Simulation summary

| compound | case | method | remark | mean magnitude of the ¹⁷O quadrupolar coupling constant C_Q over 32 sites [MHz] | lowest absolute value of C_Q(¹⁷O) across 32 sites [MHz] | greatest magnitude of C_Q = e²qQ/h for ¹⁷O among 32 sites [MHz] | variability (1 SD) in the magnitude of the ¹⁷O QCC (C_Q) across 32 sites [MHz] | mean abs(C_Q) of ¹⁷O bonded to 2 In and 1 Ga (4 sites) [MHz] | mean abs(C_Q) of ¹⁷O bonded to 2 In and 2 Zn (3 sites) [MHz] |
|---|---|---|---|---|---|---|---|---|---|
| amorphous InGaZnO4 (cooled at 270 K/ps) | O atom (of those within 4 Å) whose 1s level changes most at an O vacancy (charge +2) | LAK on r2SCAN geometries | such values missed their lab check; a learned potential made the glass; some sites aren't minima in HSE06; some sites include a lasting rearrangement of the glass | 3.84 | 0.80 | 6.80 | 1.64 | 5.64 | 2.20 |